First-principles data

DFT-r2SCAN gives TiGaSn (P4/mmm) a cell volume per atom of 20.4 Å³ per atom.